We ran r2SCAN on tetragonal Sr3BO5 [I4/mcm] and found that its states at the Fermi level per eV per atom of its element (Sr 4d) is 0.047, its states at the Fermi level per eV per atom of its element (B 2p) is 0.002 and its states at the Fermi level per eV per atom of its element (O 2p) is 0.74.
When orthorhombic Zr2AlSe [Cmcm] is calculated with r2SCAN, the states at the Fermi level per eV per atom of its element (Zr 4d) is 0.72, the states at the Fermi level per eV per atom of its element (Al 3p) is 0.13 and the states at the Fermi level per eV per atom of its element (Se 4p) is 0.057.